Simulation summary

Task: estimate the PBEsol result for the (001) facet of W₂Re intermetallic (Fmmm, orthorhombic) (t_film = 19.8 Å).
Answer: work function Φ 5.06 eV

Q: What does PBE give for the (100) surface of HfTiSi2 (Pmn21) (5.5 Å film) (remark: doubtful: it includes the strain energy of another functional's geometry)?
A: The γ_surf is 1.85 J/m2.

Q: What does PBEsol give for the (010) facet of vanadium tungsten silicide VW₂Si₆ (Immm, orthorhombic) (t_film = 7.8 Å)?
A: The density of states within about 0.2 eV of the Fermi energy is 0.757 states/eV per atom.

Task: estimate the PBEsol result for Hf₃C₂N (I4/mmm, tetragonal).
Answer: density of states within about 0.4 eV of the Fermi energy 0.201 states/eV per atom

Task: estimate the PBEsol result for the (10-10) surface of InAlO3 (P63/mmc) (8.5 Å film).
Answer: CBM depth below vacuum 4.40 eV

Task: estimate the GLLB-SC result for GeBiSbTe4 (P21/m).
Answer: hole effective mass (harmonic mean over directions) 0.081 m0

Q: What does MS2 give for RbAuI3 (C2/m) (remark: doubtful: it includes the strain energy of another functional's geometry)?
A: The enthalpy of formation is -0.81 eV per atom.

Task: estimate the PBE result for a nitrogen substitutional on oxygen (site 2 of 3) in TiSi₃O₈ (Immm, orthorhombic) (1-in-24 replacement) (remark: doubtful: it includes the strain energy of another functional's geometry).
Answer: ΔE_sub 4.51 eV

Q: What does HSE06 give for MgSc₄In₂HfO₁₂ (C2, monoclinic)?
A: The calculated bandgap is 4.21 eV.

Q: What does LDA give for a freestanding sheet of GeAsSe (Pnna, orthorhombic) (2-layer slab)?
A: The E_vac − E_VBM is 5.79 eV.

Task: estimate the r2SCAN result for the (112̄0) facet of PdNi intermetallic (P6̄m2, hexagonal) (t_film = 8.0 Å).
Answer: density of states within about 0.2 eV of the Fermi energy 0.924 states/eV per atom, spin polarization ratio near the Fermi energy -70.75 % and highest spin magnetic moment among all atomic sites 1.074 μB

Q: What does AM05 give for the (100) facet of nickel zirconium phosphide NiZrP₂ (P4/nmm, tetragonal) (t_film = 3.6 Å)?
A: The work function Φ is 4.24 eV.